Calculated properties

Crystal; Symmetry; Theory; Result
AlBa2B4O9Cl; P4_2nm; HSE06 hybrid DFT; calculated minimum direct band gap 5.62 eV
Re2MoRuNi2O11F; Amm2; r2SCAN meta-GGA; formation enthalpy -1.66 eV/atom